When Cd replacing Ga (site 1 of 2) in ordered In0.5Ga0.5Se (R3m, no. 160) (substitution level 1/8) is calculated with HSE06+D3(BJ), the calculated widest gap in the density of states around E_F is 0.975 eV and the calculated energy gap between occupied and unoccupied states is 0.000 eV.
When an isolated sheet of Bi2Sb2SeSTe4 is calculated with DFT (PBEsol), the ionization potential (IP) is 5.13 eV.
We ran DFT (r2SCAN) on a neutral Pt vacancy (next to 5 Fe and 8 Pt) in FePtNi (P4mm) (24-atom cell) and found that its average DOS within approximately ±0.4 eV of the Fermi level is 0.940 states/eV per atom, its DOS spin polarization near E_F is -61.59 %, its net μ_spin per cell is 31.98 μB and its largest single-site spin moment (m_max) is 3.186 μB.
When HoFe3C2 (P6/mmm) is calculated with DFT (PBEsol), the average DOS within approximately ±0.4 eV of the Fermi level is 1.404 states/eV per atom, the DOS spin polarization near E_F is -59.62 % and the largest single-site spin moment (m_max) is 3.662 μB.
We ran DFT (r2SCAN) on a neutral Sc vacancy (next to 3 As, 1 Sb and 2 Te) in Sc6Sb2As3Te (C2/m) (36-atom cell, from the pure elements) and found that its energy of formation is 3.11 eV.
When Ni3Si4(11-20) (R-3m, no. 166) (9.0 Å slab) is calculated with OFR2, the work function φ is 4.82 eV.
When Hf2VSe4S2 (C2/m, no. 12) is calculated with PET-OMat-S (machine-learned potential) (remark: doubtful: it includes the strain energy of another functional's geometry), the mixing energy relative to VHf2Se6 and VHf2S6 in the P-31m structure is -0.616 meV per atom.
We ran TM on Ag substituting for Au (next to 8 Au and 4 Mo) in MoNiAu2 (P4mm) (1 in 16) (remark: doubtful: the cells may differ in a second way, such as a distortion that only some of them made, so their differences needn't come from the stated change) and found that its average DOS within approximately ±0.4 eV of the Fermi level is 0.658 states/eV per atom.